* cubic TiN (Fm-3m), Cl bound to the N vacancy: r2SCAN (remark: not checked against measurements; the small cell strains the interstitial, raising its energy) base-10 logarithm of the number of vacancies per host atom needed to bind half of the chlorine atoms at 100 °C -94.0, base-10 logarithm of the number of vacancies per host atom needed to bind half of the chlorine atoms at 400 °C -51.7, base-10 logarithm of the number of vacancies per host atom needed to bind half of the chlorine atoms at 800 °C -32.1